Computed values

When Bi substituting for W in WMoS2Te2 (P-6m2) (1 in 4) is calculated with rev-vdW-DF2, the lattice constant a is 3.456 Å, the lattice constant c is 13.03 Å, the mean distance from the doped site to its 6 nearest neighbours is 2.706 Å and the change in volume per atom is 5.100 %.
We ran DFT (PBE) on Te substituting for Cl (site 2 of 3) in K4NaCl5 (R-3m) (1 in 15) and found that its lattice constant a is 4.423 Å, its lattice constant c is 55.35 Å, its mean distance from the doped site to its 6 nearest neighbours is 3.417 Å and its change in volume per atom is 3.162 %.
When CrWO6 (P4/mmm) is calculated with DFT (PBE) (remark: doubtful), the lattice constant a is 5.266 Å, the lattice constant c is 3.761 Å, the density is 5.285 g/cm³, the mean distance to the nearest neighbour is 1.838 Å and the mean distance from Cr to its 6 nearest neighbours is 1.835 Å.
When niobium substituting for zirconium (Nb_Zr) (site 2 of 2) in ordered Hf0.25Zr0.75O2 (Pmm2) (1 in 6) is calculated with DFT (PBEsol), the lattice constant a is 3.572 Å, the lattice constant b is 7.139 Å, the lattice constant c is 5.146 Å, the mean distance from the doped site to its 4 nearest neighbours is 2.000 Å and the change in volume per atom is -0.497 %.
We ran DFT (PBE) on nitrogen substituting for oxygen (N_O) (site 1 of 2) in SiCO4 (C222_1) (12.5% N) and found that its lattice constant a is 6.424 Å, its lattice constant b is 6.406 Å, its lattice constant c is 6.254 Å, its mean distance from the doped site to its nearest neighbour is 1.419 Å and its change in volume per atom is 1.305 %.
We ran DFT-LDA on germanium substituting for indium (Ge_In) (site 1 of 5) in GaIn5P6 (Pm) (1 in 10) and found that its lattice constant a is 7.038 Å, its lattice constant b is 4.066 Å, its lattice constant c is 9.891 Å, its mean distance from the doped site to its 4 nearest neighbours is 2.389 Å and its change in volume per atom is -0.810 %.
When Nb2TaC3 (Immm) is calculated with DFT (PBE), the lattice constant a is 3.171 Å, the lattice constant b is 4.475 Å, the lattice constant c is 9.516 Å, the density is 9.907 g/cm³, the mean distance to the nearest neighbour is 2.233 Å and the shortest distance between two atoms is 2.228 Å.
We ran DFT (PBE) on antimony substituting for selenium (Sb_Se) in rocksalt SnSe (Fm-3m) (6.25% Sb) (remark: doubtful: the k-mesh, or the interpolation on it, may be too coarse) and found that its lattice constant a is 6.052 Å, its mean distance from the doped site to its 6 nearest neighbours is 3.031 Å and its change in volume per atom is 0.241 %.